Calculated properties

B1 Ge3 Nb5 (P6$_3$/mcm, no. 193), crystal structure from r2SCAN by HSE06 + Boltzmann transport with a constant mean free path (remark: the same calculation in r2SCAN missed its lab check; a component's sign depends on the scattering that is assumed) => normal Hall coefficient at 295 K (low field along a, negative for n-type conduction) -1.08 ×10⁻¹⁰ m³/C, weak-field ordinary Hall constant at 295 K for a c-axis field (positive if hole-like) 2.47 ×10⁻¹⁰ m³/C, direction-averaged initial slope dρ_H/dB of the ordinary Hall resistivity at 295 K (negative if electron-like) 0.101 ×10⁻¹⁰ m³/C
gas-phase dissociative attachment (e + Au(PF$_3$) → PF$_3$ + Au⁻) by r²SCAN-D4//ωB97X-D3(BJ) (remark: not checked against measurements) => minimum energy thermochemically required for the reaction at 0 K -1.11 eV
an isolated pair of neutral Ne and S atoms, lowest electronic state found, head-on collision, by centre-of-mass energy by scalar-relativistic MP2 (remark: not checked against measurements) => classical turning point at 1 eV 2.079 Å, classical turning point at 3 eV 1.692 Å, classical turning point at 10 eV 1.275 Å, classical turning point at 30 eV 1.016 Å, classical turning point at 100 eV 0.774 Å, classical turning point at 300 eV 0.577 Å
a-InGaZnO$_4$ cooled at a rate of 3 × 10¹² K/s, O atom (bonded to 1 In, 1 Ga and 1 Zn; 2.60 Å from the defect) at an O vacancy holding one H (charge -1; as H on metal; the missing O was bonded to 1 In, 1 Ga and 2 Zn; nearest metals Ga at 1.2 Å, Ga at 1.7 Å, Ga at 2.8 Å, Zn at 3.0 Å and In at 3.3 Å) by HSE06 on r²SCAN geometries (remark: such values missed their lab check; a learned potential made the glass; it may ionize in a larger cell; metals trap two of the electrons, and in HSE06 such forms are almost never as stable as charge +1; the sign means little, as η is near 1) => ¹⁷O C_Q 4.80 MHz